Computed values

formula & system & functional & off-centre displacement of the Ga atom at charge +1 [Å] \\
\hline
tetragonal ZrO2 & gallium incorporated on the zirconium sublattice & HSE06 hybrid DFT & 0.23 \\